Computed values

According to r2SCAN+rVV10, ZnGeSb₂ [R3m] has a density ρ of 5.61 g/cm^3, an E_hull (compound itself excluded from the hull) of 67 meV/atom, an E_coh per atom of 2.81 eV/atom and a DOS(EF) of 0.19 per eV per atom.
According to PBEsol, TiMn₂ [P6₃/mmc] has a density ρ of 7.17 g/cm^3, an E_hull (compound itself excluded from the hull) of -61 meV/atom and a DOS(EF) of 1.36 per eV per atom.
At the r2SCAN+U level, NiPdCl₄ [P2/m] shows a density ρ of 3.82 g/cm^3 and an E_hull (compound itself excluded from the hull) of 44 meV/atom.
At the r2SCAN+rVV10 level, HgGaF₅ [C2/c] shows a density ρ of 6.49 g/cm^3, an E_hull (compound itself excluded from the hull) of 41 meV/atom and an E_coh per atom of 3.53 eV/atom.
At the r2SCAN level, Ni7Fe10O24 [P-1] shows a density ρ of 5.37 g/cm^3, an E_hull (compound itself excluded from the hull) of 23 meV/atom, an E_coh per atom of 5.06 eV/atom and a DOS(EF) of 0.20 per eV per atom.
According to r2SCAN+rVV10, T2-MgAl₂C₂ has a density ρ of 2.99 g/cm^3 and an E_coh per atom of 5.14 eV/atom.
At the r2SCAN level, BaZrO₂ [P4mm] shows a density ρ of 5.41 g/cm^3, an E_hull (compound itself excluded from the hull) of 47 meV/atom, an E_coh per atom of 6.30 eV/atom and a DOS(EF) of 0.19 per eV per atom.
At the r2SCAN+rVV10 level, GeTeSe [Cc] shows a density ρ of 5.04 g/cm^3, an E_hull (compound itself excluded from the hull) of 22 meV/atom and an E_coh per atom of 3.24 eV/atom. Measurements on GeTeSe (β) find a density of 5.2 g/cm³ (after shock compression).
According to r2SCAN, BaLa5Ga3 [Amm2] has a density ρ of 5.98 g/cm^3, an E_hull (compound itself excluded from the hull) of 46 meV/atom, an E_coh per atom of 3.81 eV/atom and a DOS(EF) of 0.48 per eV per atom.
According to r2SCAN, Ba₂Cu₂Se₃ [P1] has a density ρ of 5.10 g/cm^3, an E_hull (compound itself excluded from the hull) of 93 meV/atom and an E_coh per atom of 4.12 eV/atom.
According to r2SCAN, HfFeSi₃ [Pnma] has a density ρ of 7.55 g/cm^3, an E_coh per atom of 5.43 eV/atom and a DOS(EF) of 0.118 per eV per atom.
According to r2SCAN+rVV10, AlZrMoS5 [Cm] has a density ρ of 3.90 g/cm^3, an E_hull (compound itself excluded from the hull) of 42 meV/atom and an E_coh per atom of 5.21 eV/atom.
At the HSE06 level, double perovskite Ba₂CaIrO₆ shows a density ρ of 6.88 g/cm^3.
According to r2SCAN+rVV10, LaBiSnS5 [P2/m] has a density ρ of 5.85 g/cm^3, an E_hull (compound itself excluded from the hull) of 53 meV/atom and an E_coh per atom of 4.30 eV/atom.
According to r2SCAN, La3Sn [Pm-3m] has a density ρ of 6.91 g/cm^3, an E_hull (compound itself excluded from the hull) of -1 meV/atom, an E_coh per atom of 4.31 eV/atom and a DOS(EF) of 1.26 per eV per atom.
According to r2SCAN+rVV10, Bi₂GeSe₄ [R-3m] has a density ρ of 7.08 g/cm^3 and an E_coh per atom of 3.21 eV/atom.
According to r2SCAN+rVV10, Ge3Sb4 [P-3m1] has a density ρ of 6.08 g/cm^3, an E_hull (compound itself excluded from the hull) of 33 meV/atom, an E_coh per atom of 3.30 eV/atom and a DOS(EF) of 0.14 per eV per atom.
According to r2SCAN, AgInF₄ [R-3m] has a density ρ of 6.08 g/cm^3, an E_hull (compound itself excluded from the hull) of 35 meV/atom and an E_coh per atom of 3.70 eV/atom.
According to r2SCAN+rVV10, Cu₄OI₂ [P-1] has a density ρ of 5.92 g/cm^3, an E_hull (compound itself excluded from the hull) of 72 meV/atom and an E_coh per atom of 3.45 eV/atom.
According to r2SCAN, HfFeCo₂ [P4/mmm] has a density ρ of 10.71 g/cm^3, an E_hull (compound itself excluded from the hull) of 156 meV/atom, an E_coh per atom of 5.28 eV/atom and a DOS(EF) of 0.54 per eV per atom.
According to r2SCAN+U, PtAu₂CrO₆ [P2/m] has a density ρ of 10.48 g/cm^3, an E_hull (compound itself excluded from the hull) of 62 meV/atom and a DOS(EF) of 0.23 per eV per atom.
According to r2SCAN+U, Sr₂Mn(CO₃)F₅ [P2₁/c] has a density ρ of 3.96 g/cm^3 and an E_hull (compound itself excluded from the hull) of 10 meV/atom.
At the r2SCAN level, Mg₂BeSi₃N₆ [Pna2₁] shows a density ρ of 3.18 g/cm^3, an E_hull (compound itself excluded from the hull) of 43 meV/atom and an E_coh per atom of 5.50 eV/atom.
According to r2SCAN, Sr2FeH6 [Fm-3m] has a density ρ of 3.88 g/cm^3, an E_hull (compound itself excluded from the hull) of -140 meV/atom and an E_coh per atom of 3.05 eV/atom.